Simulation summary

FeNiPd (100) surface [No. 107], 6.5 Å film; r2SCAN; electronic density of states near the Fermi level (within about 0.2 eV) 0.790 states/eV per atom; spin polarization P close to the Fermi level -63.06 %; maximum site-projected spin moment 3.229 Bohr magnetons
Ni₂PdSc₄Zn [No. 166]; PBEsol; electronic density of states near the Fermi level (within about 0.2 eV) 0.772 states/eV per atom; G_Hill 36.30 GPa; aggregate Young's modulus Y (VRH) 98.13 GPa; stiffness matrix element C11 166.6 GPa; stiffness matrix element C12 85.56 GPa; stiffness matrix element C13 78.82 GPa
InPd₄Y₅ (110) surface [No. 123], 9.9 Å film; HSE06 (remark: doubtful); electronic density of states near the Fermi level (within about 0.2 eV) 0.561 states/eV per atom
CuSi₂Zr (100) surface [No. 129], 3.7 Å film; PBEsol; electronic density of states near the Fermi level (within about 0.2 eV) 0.671 states/eV per atom
MoNb₈V₂ (100) surface [No. 12], 22.6 Å film; PBEsol; electronic density of states near the Fermi level (within about 0.2 eV) 1.362 states/eV per atom
Pt₂Si₃ (101̄0) surface [No. 194], 6.8 Å film; PBEsol; electronic density of states near the Fermi level (within about 0.2 eV) 0.587 states/eV per atom
Co₂Fe₃Ni₇ (001) surface [No. 5], 6.0 Å film; BEEF-vdW; electronic density of states near the Fermi level (within about 0.2 eV) 1.095 states/eV per atom; maximum site-projected spin moment 2.886 Bohr magnetons
FeGa₂Y₈ (110) surface [No. 12], 9.5 Å film; HSEsol; electronic density of states near the Fermi level (within about 0.2 eV) 0.860 states/eV per atom